DFT results

Task: estimate the r2SCAN+rVV10 result for Ca₂Ta₂O₇(110) on top of GeSe(001).
Answer: work of separation 0.72 J m-2, minimum distance across the interface d_min 1.80 angstrom and dipole-induced potential shift at the interface -0.31 eV

Q: What does dielectric-dependent PBE0 give for a 4H-SiC channel with an amorphous Y₀.₉Mg₀.₁O₁.₄₅ dielectric (remark: a learned potential made the glass)?
A: The calculated electronic band gap of the insulating layer is 5.525 eV.

Task: estimate the HSE06+SOC result for CdSe₁₋ₓTeₓ (x = 0.8125)/CdTe (substrate: CdTe(001)).
Answer: conduction-band edge of CdTe above that of CdSe₀.₁₈₇₅Te₀.₈₁₂₅ 0.191 eV, valence-band edge of CdSe₀.₁₈₇₅Te₀.₈₁₂₅ above that of CdTe -0.053 eV, calculated bandgap of CdSe₀.₁₈₇₅Te₀.₈₁₂₅ 1.128 eV and calculated bandgap of CdTe 1.266 eV

Q: What does dielectric-dependent PBE0 give for a Si channel with an amorphous Ga₀.₈Ge₀.₂O₁.₆ dielectric (remark: a learned potential made the glass; this method failed its lab check)?
A: The calculated electronic band gap of the insulating layer is 4.819 eV.

Task: estimate the r2SCAN+rVV10 result for Hf(0001) on top of ZnTiO₃(0001) (remark: this method failed a lab check: work of separation).
Answer: work of separation 3.18 J m-2

Task: estimate the r2SCAN+rVV10 result for BaAg₅(101̄0) on top of monoclinic Al₂O₃(100) (remark: this method failed a lab check: work of separation).
Answer: work of separation 0.81 J m-2

Q: What does r2SCAN+rVV10 give for YbPd(111) on top of hexagonal CdS(0001)A?
A: The minimum distance across the interface d_min is 2.40 angstrom and the dipole-induced potential shift at the interface is -1.05 eV.

Task: estimate the r2SCAN+rVV10 with HSE06 band edges result for the Pd(111)–single-layer ZrNCl interface (remark: this method failed a lab check: a barrier's change between two contacts, against spectra).
Answer: electron injection barrier 0.207 eV and hole injection barrier 2.675 eV

Q: What does a dielectric-dependent hybrid+SOC give for LaGa0.25Sc0.75O3/SrSnO3 on SrHf0.25Sn0.75O3(001)?
A: The valence-band edge of LaGa₀.₂₅Sc₀.₇₅O₃ above that of SrSnO₃ is 0.594 eV, the calculated bandgap of LaGa₀.₂₅Sc₀.₇₅O₃ is 6.346 eV and the calculated bandgap of SrSnO₃ is 4.243 eV.

Task: estimate the r2SCAN+rVV10 result for the baddeleyite-type ZrO₂(001)/Ni(111) interface.
Answer: separation between the metal and substrate slabs 1.39 angstrom

Q: What does r2SCAN+rVV10 give for I4/mmm Pt2Si(112) on P-3m1 Ge2Sb2Te5(0001) (remark: this method failed a lab check: work of separation)?
A: The work of separation is 0.84 J m-2.

Q: What does r2SCAN+rVV10 with HSE06 band edges give for I-42m Ag2BaGeS4(001) on I-42d SiO2(001)?
A: The valence-band edge of Ag₂BaGeS₄ above that of SiO₂ is 3.88 eV and the conduction-band edge of Ag₂BaGeS₄ above that of SiO₂ is -2.32 eV.